Simulation summary

Calculations on atomic N adsorbed on Ru(0001) precovered with 0.6 cymene per nm² (1.59 nm² cell, cymene: p-cymene) with r2SCAN+rVV10//rev-vdW-DF2 (remark: the same calculation in rev-vdW-DF2 missed its lab check on clean surfaces) yield a formation energy referenced to gas-phase NH₃ and H₂ of -0.42 eV.
With harmonic transition-state theory on rev-vdW-DF2, we obtain for decomposition of Zn(Me-amd)(C₂H₅)* to Zn(Me-amd)* + C₂H₅* on cobalt (0001) (Me-amd: N,N'-dimethylacetamidinate) (remark: this method missed its lab check on barriers; an earlier saddle may be higher; a reactant or product has no intact minimum) a log10 of the backward rate constant in site⁻¹ s⁻¹ at 300 °C and unit coverages of 3.8.
Calculations on a free-standing (0001) film of 7 cation layers cut from wurtzite (P63mc) GaN (2×2 cell, with 3 × (OH⁻ added on the positive face and H⁺ added on the negative face), doped with 1 Al for Ga per 35 Å² cell, dopants in the middle layers) with r2SCAN+rVV10 (remark: not checked against measurements) yield a mean change on doping in the bond vectors of cation layer 1, counted from the polarization's positive face of 0.00 Å, a mean change on doping in the bond vectors of cation layer 2, counted from the polarization's positive face of 0.00 Å, a mean change on doping in the bond vectors of cation layer 3, counted from the polarization's positive face of 0.02 Å, a mean change on doping in the bond vectors of cation layer 4, counted from the polarization's positive face of 0.03 Å, a mean change on doping in the bond vectors of cation layer 5, counted from the polarization's positive face of 0.01 Å and a mean change on doping in the bond vectors of cation layer 6, counted from the polarization's positive face of 0.00 Å.
With DFT-r2SCAN, we obtain for F occupying the oxygen site in underdense a-InGaZnO₄ (ρ = 5.24 g cm⁻³) (averaged across sites) (remark: a learned potential made the glass; not checked against measurements) a Fermi level, counted upwards from the conduction band minimum, at which the ion takes two electrons and parts into a neutral O vacancy and a distant ion (charge +1) of 0.60 eV.
Calculations on gaseous IrClBr2 (name: dibromochloroiridium) with binary-encounter-Bethe (BEB) theory on G0W0 levels//ωB97X-D3(BJ) (remark: not checked against measurements) yield a maximum of the total ionization cross section σ_ion(E) for electron collisions of 18.1 Å² and a peak position of the electron-impact ionization cross section of 66 eV.
Calculations on the reaction Cu(PEt3)* + Cl* → Cu vacancy + CuCl(PEt3)(g) at a top Cu atom (originally bonded to 3 Cl) on CuCl (110) (cell area 1.60 nm²) with RPBE//r2SCAN+rVV10 (remark: not checked against measurements; the whole slab distorted, so it may not be the real surface) yield a desorption energy (E_des) of the etch product of -0.10 eV.
With r2SCAN+rVV10, we obtain for Co_6/SiO₂(101) (α-cristobalite, 2.4 OSiMe3 nm⁻², 2.4 OH nm⁻²) (lowest-energy structure found, unreacted with the surface) (remark: this method missed its lab check; may include a change of the surface itself; an atom lies within the surface; rests on an intact structure that is metastable against reacting with the surface) an average energy per atom needed to remove all atoms of the cluster from the surface to vacuum as free atoms of 2.62 eV, a dissociation energy into adsorbed 4-atom and 2-atom clusters of 2.91 eV and a dissociation energy into adsorbed 3-atom and 3-atom clusters of 3.53 eV.
Calculations on a C atom (in a molecule with no bond to the surface; bonded to 2 H, N and C; one of 2 alike) of intact adsorbed SiMe3(NEt2) on amorphous Al2O3 with 7.2 OH per nm² (coverage 0.90 per nm²) with HSE06 ΔSCF on r2SCAN+rVV10 geometries (remark: its lab check passed, but had no case like this; one small patch, and a learned potential made the glass; the surface is metastable, as it has a lower form) yield a C 1s core-level binding energy (CLBE, from the surface's pre-adsorption vacuum level, aligned to one measured peak) of 290.78 eV.
Calculations on the gas-phase ligand exchange Ru(CH3)Cp(CO)2 + GeH4 → RuHCp(CO)2 + GeH3CH3 with transition-state theory with Eckart tunneling on ωB97M-V//ωB97X-D3(BJ) (remark: not checked against measurements; part of the path wasn't followed, so the barrier may be higher; a far lower saddle may exist) yield a log10(k_∞/cm³ molecule⁻¹ s⁻¹) at 100 °C of -41.3, a log10(k_∞/cm³ molecule⁻¹ s⁻¹) at 200 °C of -35.5, a log10(k_∞/cm³ molecule⁻¹ s⁻¹) at 300 °C of -31.7 and a log10(k_∞/cm³ molecule⁻¹ s⁻¹) at 400 °C of -28.9.
With r2SCAN+rVV10, we obtain for the etch step (*Si)2(*SiCl)Si• + Cl2(g) → (*Si)2(*SiCl)SiCl + Cl(g) (the dangling bond taking Cl from Cl2) on Si(100)-(2×1), with one Cl on each dimer atom (1.18 nm² cell) (remark: its k-points omit Γ, so the gap may be too wide) a lowest unoccupied eigenvalue of the reacted slab, referenced to the vacuum level, with no gas-phase products present of -4.71 eV.
With DFT-HSE06, we obtain for the Ti_Al-Mg_Al complex in wurtzite AlN (P6₃mc) (global-minimum configuration found for each charge state) (remark: not checked against measurements) a lowest principal elastic dipole moment at charge +1 and E_F = E_v (positive sign: defect expands the lattice) of 9.9 eV, an intermediate principal value of the force dipole tensor (elastic dipole, positive for dilation of the crystal) in the +1 charge state, E_F at the valence band top of 10.7 eV and a maximum eigenvalue of the elastic dipole tensor P_ij for q = +1 and E_F = E_VBM (positive = expansive) of 10.8 eV.
With DFT-HSE06, we obtain for P migration by the interstitial mechanism in cubic Y2O3 (Ia-3) (path: the lowest for long-range travel, charge -1) (remark: a rival form or path lies close; not checked against measurements) a lowest principal value of the elastic dipole difference, saddle point minus orientation-averaged ground state (positive = expansive) of -4.2 eV, a middle eigenvalue of ΔP = P_saddle − ⟨P_ground state⟩, with ⟨ ⟩ the average over orientations (positive for lattice expansion) of 1.8 eV and a maximum eigenvalue of the elastic dipole difference P_saddle − ⟨P_gs⟩, with ⟨ ⟩ the average over orientations (positive = expansive) of 13.6 eV.
With rev-vdW-DF2//r2SCAN+rVV10, we obtain for the reaction Si-H* + ZrCp(NMe2)3 → Si-Zr(C5H5)(NMe2)2* + HNMe2 (ligand exchange on a hydrogen-ended surface) on (2×1)-reconstructed Si₀.₅Ge₀.₅(100) surface with each dimer atom capped by a single hydrogen atom (surface supercell of 1.22 nm²) (remark: not checked against measurements; one random arrangement of the alloy) an adsorption energy before reaction (negative if bound) of -0.62 eV, an E_rxn (separated products vs. separated reactants) of -0.25 eV, an E(adsorbed products) − E(separated reactants), before desorption of -0.62 eV and an E_des of the gaseous product of 0.37 eV.
With ωB97M-V//r2SCAN+rVV10, we obtain for the reaction Ga* + F* + Hacnac(g) → Ga(acnac)* + HF(g) (acnac = 4-iminopent-2-en-2-olate) at a top Ga atom (originally bonded to 5 F) on GaF3(01-12) at its fivefold site (2.01 nm² cell) (remark: not checked against measurements) a ΔE_uptake of the ligand of -1.39 eV.
With CCSD(T)//ωB97X-D3(BJ), we obtain for the gas-phase dissociative ionization e⁻ + Hdmamp → dmamp⁺ (rearranged) + H + 2 e⁻ (parent molecule: 1-dimethylamino-2-methyl-2-propanol, dmamp: 1-dimethylamino-2-methyl-2-propoxyl radical) a thermochemical threshold at 0 K of 9.11 eV.
Calculations on an additional N atom in a-Mo₂C (ensemble average over cells, no zero-point contribution) with RPBE on rescaled r2SCAN geometries (remark: not checked against measurements; a most stable site has a host atom moved to another place, and a lower one may have been missed; a cell of the glass isn't fully settled; a learned potential made the glass) yield an E_sol (most stable site, per atom, vs. N₂ gas) of -0.67 eV.
With PBEsol ΔSCF on HSE06 geometries, we obtain for a Si atom (bonded to 1 O at 1.70 Å and 2 Si at 2.42 to 2.43 Å; 0.0 Å from the defect's centre; 0.1 Å into the Si from the Si/SiO2 interface at the channel's lower face) at a Si dangling bond (backed by two Si and one O) (charge -1; 0.1 Å into the Si from the Si/SiO2 interface at the channel's lower face) in a stack of Hf0.5Zr0.5O2/SiO2 on Si(001) (remark: atoms' shifts narrowly missed their lab check; one small model of the interface; the frozen core made Si's shifts 12% too large in test molecules) a Si 2p BE shift (zero at the mean line inside defect-free Si) of -0.42 eV, an initial-state contribution to the Si 2p core-level shift relative to the mean line position inside the defect-free Si of -0.71 eV and a Si 2p final-state shift, referenced to the mean peak position in the interior of the pristine Si of 0.29 eV.
With PBEsol on r2SCAN+rVV10 geometries, we obtain for a vacancy on the O sublattice at the 180° ferroelectric domain wall on (010) in polar orthorhombic (Pca2₁) HfO₂ (tetragonal motif maintained across the boundary, polar layers not offset, defect with charge +1 at (0.25, 0.25, 0.25) in the paraelectric parent cell, O site in 4-fold coordination, 53 Å² of boundary per defect, boundary motion via O ions shifting inside their own cation tetrahedra) (remark: not checked against measurements; uncorrected for its images' field, which can attract the wall) an energy barrier for the domain wall to step through the defect in the easier direction of 0.051 eV, a migration barrier for the domain-wall step through the defect, harder direction of 0.405 eV, an overall energy barrier for the domain wall to pass the defect, easier direction of 0.679 eV and an overall energy barrier for the domain wall to pass the defect, harder direction of 0.679 eV.
With rev-vdW-DF2 + harmonic transition-state theory, we obtain for outward diffusion of F at the Ni-terminated δ-Ni2Si(100) surface (axes b < a < c, the most weakly bound atom of an adsorbed layer of 9.6 F atoms/nm² (5 per cell), with the others left on the surface, from its most stable site up to 2.15 Å deep to that on the surface) (remark: not checked against measurements; the layer reconstructs the surface, and other reconstructions may be lower; a whole plane shifted sideways, so it may depend on the slab's size; the saddle leads to a state with another adatom moved) a log₁₀[k(200 °C)/s⁻¹] of 10.8, a log₁₀[k(300 °C)/s⁻¹] of 11.1 and a log₁₀[k(400 °C)/s⁻¹] of 11.4.
With RPBE//r2SCAN+rVV10, we obtain for the etch step (*N)SiF3 + HF(g) → *NH + SiF4(g) (HF breaking the last Si-N back bond, with a neighbouring group of the surface as the proton's relay; once the site has reacted with 2 HF; the site also has a dative bond to *NH2) on β-Si3N4(10-10) with 4.5 NH2 and 4.5 NH per nm² (1.32 nm² cell) (remark: r2SCAN+rVV10 missed its lab check on barriers) an energy barrier from the adsorbed reactants to the transition state of 1.41 eV, a transition-state energy relative to the separated reactants of 1.00 eV, a backward barrier from the surface-bound products of 1.84 eV and an overall activation energy (maximum energy rise from any state to any later state, desorption included) of 1.41 eV.
With PBEsol on rescaled r2SCAN geometries, we obtain for a freestanding (0001) thin film (t = 2.23 nm) of Re (P6₃/mmc) (10-layer slab) (remark: not checked against measurements) an energy per atom relative to the bulk crystal at 0 K of 0.243 eV atom⁻¹ and an energy relative to bulk, normalised to the nominal surface area (T = 0 K) of 2.97 J m⁻².
Calculations on polar orthorhombic (Pca21) Hf0.5Zr0.5O2 with Sr on 3.12% of the cation sites and compensating vacancies on 1.56% of the O sites (clamped to the polar phase's (111) plane at +1% biaxial strain, in its own lowest orientation, one quasi-random Zr16Hf15SrO63 cell) with DFT-r2SCAN (remark: not checked against measurements) yield a smallest of the three pseudocubic lattice parameters of 5.080 Å, a pseudocubic lattice parameter b_pc, with a_pc ≤ b_pc ≤ c_pc of 5.118 Å and a longest pseudocubic axis of 5.299 Å.
Calculations on aqueous HF/H₃O⁺ cleavage of the Si-H bond in Si(OH)₃-H (extra explicit H2O: 3, etchant: 1 mol/L, preassociated, mechanism: associative) with ωB97M-V/SMD//B3LYP-D4 (remark: this method missed its lab check) yield an electronic complexation energy (reactant complex minus separated reactants) of -43.0 kJ/mol, an electronic energy of the first saddle point (Si–F bond making with H transfer) relative to the separated-reactant asymptote of -11.7 kJ/mol, an electronic energy of the intermediate (IM, adduct) relative to the separated-reactant asymptote of -28.2 kJ/mol, a relative electronic energy of TS2 (Si–H scission with H transfer, separated reactants = 0) of 5.4 kJ/mol and an electronic energy of the post-reaction complex with respect to the separated reactants of -128.2 kJ/mol.
Calculations on an ordered monolayer of the amine C8H19N (R-NH2 → RNH2*, R = octyl) on bare ZrN(100) (3.18 molecules per nm², 1 per cell) with r2SCAN+rVV10 on rev-vdW-DF2 geometries (remark: not checked against measurements) yield a grafting energy per molecule from the vapour onto the ungrafted surface (favourable when negative) of -1.69 eV and a WF of the uncoated surface of 2.28 eV.